Within HSE06 on r2SCAN+rVV10 geometries, AlN (wurtzite), Hf content 6.25% of cation sites, compensating cation vacancies 2.08% of cation sites ((0001) film under -3% biaxial strain, one quasirandom Al44Hf3N48 supercell, lowest of the unconstrained polarization-reversal paths found, 48 f.u. reversed) is found to have a calculated band gap (at the transition state) of 3.47 eV.

Within r2SCAN+rVV10, a single Cu adatom on Al(111) with Mg in a quarter of its top layer (remark: not checked against measurements; the added element's arrangement is assumed) is found to have a hopping diffusion barrier in the easiest direction of 0.679 eV and a barrier for exchange with a surface atom of 0.333 eV.

The band of the symmetric Ge-H stretch of GeH2 bonded to two Ge (one mode per cell) at the reacting site after the step Ge2H6(g) → Ge2H5* + H* (at the two atoms of one dimer (bare Ge and bare Ge)) on Si(001)-(2×1):H surface (termination intact outside the sites involved) (A_cell = 2.4 nm²) was studied in GGA-PBEsol (remark: not checked against measurements; the product may have lower forms), where its infrared intensity (per cell, field normal to the surface) equals 15 km/mol.

The (N_O–N_O) defect complex in anatase (TiO2) (charge +1, spin 1/2, about Cs symmetry, nucleus: Ti with 4 O at 1.84 to 1.93 Å and 2 N at 1.90 to 2.23 Å, 2.23 Å from the atom with the most spin) was studied in HSE (remark: hardly checked against measurements for such a metal; this charge is never the stable one; much of the isotropic part may be the PAW potential's error; the orbital term is left out, and may be large), where its principal ⁴⁷Ti hyperfine value (smallest in size) equals 2.36 MHz, its principal ⁴⁷Ti hyperfine value (middle in size) equals 2.37 MHz, its principal ⁴⁷Ti hyperfine value (largest in size) equals 3.57 MHz and its core-polarization part of the isotropic ⁴⁷Ti hyperfine coupling equals 0.31 MHz.